RuNb3O8 (ruthenium niobium oxide) (No. 71) by DFT (LDA) => volume 11.2 Å3/atom
Hf3ZrO8 (hafnium zirconium oxide) (No. 115) by DFT-PBE => theoretical electronic band gap 4.35 eV